Simulation summary

AgAlO2 in P63/mmc | r2SCAN | calculated widest gap near the Fermi level 1.903 eV | calculated gap between filled and empty levels 1.903 eV; vs experiment: AgAlO2 (β, cristobalite type): band gap 2.95 eV
Cs₂CaMgBi₂ in P4̄m2 | PBEsol | mean electron mass 0.11 m_e
Bi2Se2Te in Immm, (100) surface, 6.4 Å film | PBEsol | work function 5.12 eV
TiRh₂Au₆ in Immm | PET-OMat-S (machine-learned potential) (remark: doubtful: the cell and its end members may not have kept one structure) | energy of mixing from TiRh8 and TiAu8 in the I4/mmm structure 28.52 meV/atom